Calculated properties

solid Ga(CH2tBu)2(acac) (CH2tBu has SMILES CC(C)(C)[CH2-]) (molecular solid, space group: P-1, formula units per primitive cell: 2, packing: hypothetical, from the In analog) was studied in r2SCAN+rVV10//rev-vdW-DF2 (remark: the same calculation in rev-vdW-DF2 missed its lab check on differences between like compounds), where its electronic energy change on sublimation (no vibrational terms) equals 112.4 kJ mol⁻¹ and its heat of sublimation at 298 K (approximated as static energy − 2RT) equals 107.4 kJ mol⁻¹.
A substitutional oxygen impurity at the nitrogen site complexed with a substitutional magnesium impurity at the silicon site (O_N–Mg_Si) in beta-Si3N4 (charge +1, spin 1, on the N site with 3 Si at a mean 1.74 Å, about C1 symmetry, nucleus: Si with 4 N at 1.72 to 1.74 Å, 4.11 Å from the atom with the most spin, mean of 2 alike) was studied in DD-PBE0 on HSE06 geometries, where its spin-up minus spin-down electron count in the atom's Voronoi cell equals 0.000 electrons.
Within LAK on r2SCAN geometries, an In atom (neighbours O at 2.09, 2.14, 2.17, 2.18, 2.20 and 2.27 Å; nearest metal Zn at 3.03 Å; 4.89 Å from the defect) at an O vacancy (charge +1; the missing O was bonded to 1 In, 1 Ga and 1 Zn; nearest metals In at 1.9 Å, Zn at 2.0 Å, Ga at 2.7 Å, Zn at 3.4 Å and Ga at 3.5 Å) in amorphous In-Ga-Zn-O (In:Ga:Zn = 1:2:1) (remark: not checked against measurements; a learned potential made the glass; it may ionize in a larger cell; the isotropic part lacks core polarization; this form is never the stable one in HSE06) is found to have an A_iso(¹¹⁵In) of 82.0 MHz, a weakest principal hyperfine coupling to the indium-115 nucleus of 79.0 MHz, a ¹¹⁵In HFCC (intermediate-magnitude principal component) of 80.0 MHz and a largest-magnitude principal value of the ¹¹⁵In hyperfine tensor of 86.0 MHz.
one Cr atom on free-standing single-layer 1H-MoS2 with a lone substitutional Re on one Mo position was studied in RPBE on r2SCAN+rVV10 geometries (remark: the same calculation in r2SCAN+rVV10 missed its lab check), where its Eb at the lowest-energy site, relative to the free atom (positive = bound) equals 0.94 eV and its most favorable site energy, adatom on the perfect sheet as reference equals -0.10 eV.